Calculated properties

When NaAgLi2H8N4 in C2 is calculated with PET-MAD-S 1.6 (machine-learned potential) (remark: doubtful: the cell and its end members may not have kept one structure), the NaLiH4N2–AgLiH4N2 mixing energy (Fdd2 endmembers as reference) is 2.347 meV atom⁻¹.